MoVS4 in P-6m2, neutral V-on-Mo antisite, 24-atom cell by rev-vdW-DF2 => DOS near E_F (about ±0.4 eV) 0.443 states/eV per atom, spin polarization near E_F -14.33 %, total magnetization of the cell 3.054 μB, largest local spin magnetic moment μ_spin 0.705 μB
cubic Ru3Al in #225, neutral aluminum vacancy (V_{Al}), 32-atom supercell by DFT (LDA) => DOS near E_F (about ±0.4 eV) 1.179 states/eV per atom
trigonal Ti3CN2 in #164 by DFT (PBEsol) => DOS near E_F (about ±0.4 eV) 0.344 states/eV per atom
Si2GeSn in P3m1 by rev-vdW-DF2 (remark: doubtful: the average over energy may be far from the value at the Fermi level itself, and can even change the other way) => DOS near E_F (about ±0.4 eV) 0.147 states/eV per atom